Computed values

compound	system	theory	remark	initial-state O 1s binding-energy shift (relative to its element's mean in the defect-free film) [eV]	initial-state O 1s binding-energy shift (relative to the same atom without the defect) [eV]
melt-quenched amorphous InGaZnO₄ (quench rate 270 K/ps)	O atom (bonded to 2 In and 2 Zn; 2.95 Å from the defect) at an O vacancy (charge 0; the missing O was bonded to 2 In and 1 Ga; nearest metals Ga at 1.1 Å, In at 2.0 Å, In at 3.0 Å, Zn at 3.2 Å and In at 3.6 Å)	r2SCAN	not checked against measurements; a learned potential made the glass; includes a lasting rearrangement of the glass; with the core hole its sign may differ	-0.12	-0.12